Simulation summary

With PET-OMat-S+D3(BJ) (machine-learned potential), we obtain for RbInBr3 (Imm2) an elastic Debye temperature of 94.19 K.
Calculations on MoTiGe (No. 139) with HSE06 hybrid DFT yield a computed band gap of 0.0 eV.
Calculations on InAlSc2 (No. 225) (on the lattice of Sc2ZnIn) with HSE06 hybrid DFT yield a computed band gap of 0.0 eV.
Calculations on MgAg2Te2 (P-3m1) with r2SCAN meta-GGA yield an elastic constant C13 of 35.28 GPa, an elastic constant C33 of 98.58 GPa, an elastic constant C44 of 26.99 GPa, a Poisson's ratio (Hill average) of 0.324, a longitudinal speed of sound in a polycrystal of 3.532 km/s and a transverse speed of sound in a polycrystal of 1.803 km/s.
Calculations on Mo2Si (No. 140) with r2SCAN meta-GGA yield a lattice constant a of 5.933 Å, a lattice constant c of 4.918 Å, a density of 8.440 g/cm³ and a mean distance to the nearest neighbour of 2.521 Å.
Calculations on Pd2MoTa (No. 65) with PET-OMAD-S (machine-learned potential) (remark: without LO-TO splitting) yield a highest zone-center phonon of 212 cm-1.
With r2SCAN meta-GGA, we obtain for ZnHg2Be3S6 (No. 156) (-3.6% biaxial strain in the (0001) plane) a lattice constant a of 3.559 Å, a lattice constant c of 19.36 Å, a density of 5.365 g/cm³, a mean distance to the nearest neighbour of 2.196 Å, a shortest distance from Hg to its first shell of neighbours of 2.427 Å and a longest distance from Hg to its first shell of neighbours of 2.519 Å.
Calculations on B2 NiMn (Pm-3m) (-0.8% uniaxial strain along [110]) with HSEsol yield a density of states within about 0.2 eV of the Fermi level of 0.129 states/eV per atom, a spin polarisation near the Fermi level of 100 %, a largest spin moment on one atom of 4.026 μB, an energy relative to the unstrained cell of 0.435 meV/atom and a uniaxial stress, positive in tension of -1.697 GPa.
Calculations on HfLu2MgO6 (No. 146) with DFT-LDA yield a mean electronic relative permittivity of 4.201, a long-wavelength refractive index (mean over directions) of 2.050 and a birefringence (extraordinary less ordinary index) of -0.058.
With HSE06+D3, we obtain for InSiTe3 (No. 162) (-2.4% uniaxial strain along [1-100], other dimensions held) a lowest optical phonon at the zone centre (negative if imaginary) of 34.45 cm⁻¹.
Calculations on CaPbS2 (No. 166) with MACE-MPA-0 (machine-learned potential) yield a lowest optical phonon at the zone centre (negative if imaginary) of 56.81 cm⁻¹.
Calculations on GaTi2P (No. 166) with PBEsol+DMFT yield a largest lasting moment of a d shell in the paramagnet of 0.107 μB, a largest instantaneous moment of a d shell of 1.609 μB and a mass enhancement of the quasiparticles of 1.155.
With HISS, we obtain for CdPd7 (No. 225) (+2.4% uniaxial strain along [110], other dimensions held) a density of states within about 0.2 eV of the Fermi level of 1.009 states/eV per atom, an energy relative to the unstrained cell of 5.655 meV/atom and a uniaxial stress, positive in tension of 4.710 GPa.
With MACE-MPA-0 (machine-learned potential), we obtain for MgSrS4 (No. 23) a lowest optical phonon at the zone centre (negative if imaginary) of 83.23 cm⁻¹.
Calculations on AlFe2Zr2 (No. 71) (+3% uniaxial strain along [100], other dimensions held) with HSE06 hybrid DFT yield a density of states within about 0.2 eV of the Fermi level of 0.450 states/eV per atom, an energy relative to the unstrained cell of 10.34 meV/atom and a uniaxial stress, positive in tension of 6.846 GPa.
Calculations on MgCaBaTe3 (No. 63) (+3% biaxial strain in the (100) plane) with r2SCAN meta-GGA yield a static dielectric constant of 12.
Calculations on SnGe2Si2 (No. 44) with PET-OMAD-S (machine-learned potential) (remark: without LO-TO splitting) yield a highest zone-center phonon of 446 cm-1.
With HSE06 hybrid DFT, we obtain for Au4K4Se3S (No. 6) (remark: doubtful: it includes the strain energy of another functional's geometry) an energy of mixing from KAuS and KAuSe in the Pnma structure of -0.156 meV/atom.
Calculations on Sc2YAl2N5 (R3m) with HISS yield a computed smallest direct gap of 2.771 eV.
With PBE0, we obtain for PbTl2I4 (No. 12) a computed band gap of 3.3 eV.
Calculations on Pt2NbSe4Te2 (No. 12) with PBEsol+DMFT yield a largest lasting moment of a d shell in the paramagnet of 0.744 μB, a largest instantaneous moment of a d shell of 1.811 μB and a mass enhancement of the quasiparticles of 1.438.
With PET-MAD-S 1.6 (machine-learned potential), we obtain for SrFI (No. 129) a volume of 27 Å³/atom.
With DFT (PBEsol), we obtain for GaAlLi2I8 (No. 5) (+1.5% uniaxial strain along [001]) a computed smallest direct gap of 2.668 eV.
Calculations on ZnPdLa2As2O2 (No. 115) with HSE06 hybrid DFT yield a density of states within about 0.2 eV of the Fermi level of 0.335 states/eV per atom.